{"compound": "HfTiS2Se2", "system": "sheet", "method": "r²SCAN", "electron affinity [eV]": 5.46}
{"compound": "C₄Ge₂Si₅Sn", "space_group": "P3m1, #156", "system": "+1% biaxial strain parallel to (101̄0)", "method": "r²SCAN", "density of states within about 0.4 eV of the Fermi level [states/eV per atom]": 0.132, "energy relative to the unstrained cell [meV/atom]": 2.553, "mean in-plane stress, positive in tension [GPa]": 3.007}